DFT results

1. N on O's site near the interface of Al2O3 on Al0.25Ga0.75N(0001), 1.7 Å into the amorphous Al2O3 from interface 2, the N face, (000-1), of Al0.25Ga0.75N against Al2O3, at a site bonded to 3 Al: HSE06 (remark: one site in one model; this method missed its lab check) isotropic hyperfine coupling constant A$_{iso}$ of the 14N nucleus with the most spin density, charge state +2 34.0 MHz